Within DD-RSH-CAM, HRhS2 (Pmn21, no. 31) (biaxial ε_∥ = -2%, (010) plane) (remark: doubtful: the k-points may have missed a band edge, or a crossing of bands) is found to have a theoretical band gap of 1.6 eV.
Within DFT-PBEsol, CuAl2Se4 (I-42m) is found to have a density of states within about 0.2 eV of the Fermi energy of 0.519 states/eV per atom, a Voigt–Reuss–Hill shear modulus of 19.55 GPa, an E_VRH of 50.83 GPa, a c11 of 59.08 GPa, a c12 of 42.28 GPa and a c13 of 28.88 GPa.
Hg3Zn3S4Te2 (Cm) was studied in DFT (r2SCAN), where its V/N equals 26 Å^3/atom.
Within Stillinger-Weber (force field), Cd3Zn2Se3STe (Cm, no. 8) (+2% [010] uniaxial strain) is found to have a lowest optical-branch frequency at the BZ center (negative for an imaginary mode) of 60.26 1/cm.
Within DFT (r2SCAN), Pb4ZnTeSe4 (I4/m, no. 87) is found to have a theoretical minimum direct energy gap of 1.333 eV.
YPd7 (Fm-3m, no. 225) was studied in DFT (LDA), where its ΔH_f equals -0.4 eV per atom.
MgCdSTe (Pmm2, no. 25) (biaxial ε_∥ = -1.5%, (001) plane) was studied in DFT-PBEsol, where its strain-induced change in total energy equals 1.773 meV/atom and its average in-plane stress (tensile positive) equals -0.661 GPa.
Within hybrid DFT (HSE06), Mg5S4Te (I-4m2, no. 119) is found to have a ΔH_f of -1.4 eV per atom.